We ran r2SCAN on face-centered cubic gold ((111) in-plane biaxial strain of -1.5%) (remark: doubtful: the k-mesh, or the interpolation on it, may be too coarse) and found that its lattice strain perpendicular to the (111) planes is 2.419 %. When VPd3 (Pm-3m) (+2.4% biaxial strain in the (111) plane) is calculated with r2SCAN (remark: not the ground state; doubtful), the lattice strain perpendicular to the (111) planes is -1.296 %.